Simulation summary

formula & case & functional & remark & Hf 4f7/2 BE (vs. E_vac of the adsorbate-free surface, one-point calibration to experiment) [eV] \\
\hline
bare monoclinic HfO2(001) & surface Hf atom (bonded to 5 O, and to N of the adsorbate; 0.9 Å below the adsorbate-free surface's top heavy atom) beside intact adsorbed N2, coverage 0.95 per nm² & PBEsol ΔSCF on r2SCAN+rVV10 geometries & its lab check passed, but had no case like this; the surface is metastable, as it has a lower form; its calibration, in a metal, may not carry over; less sure for a transition metal in a compound & 21.88 \\